Simulation summary

[HSE06] cubic aluminum nitride (space group F-43m), (001)-plane biaxial strain: +2%, cell clamped out of plane: theoretical E_gap = 4.5 eV [experimental value: unstrained AlN (zinc blende, F-43m): band gap 5.34 eV (indirect)]
[PBEsol] Hg3SSe2 (space group Cc): theoretical E_gap = 0.0 eV
[HSE06] Ti2V (space group Cmcm): theoretical E_gap = 0.0 eV
[HISS] SnSiGe2 (space group Pmc21): theoretical E_gap = 0.7 eV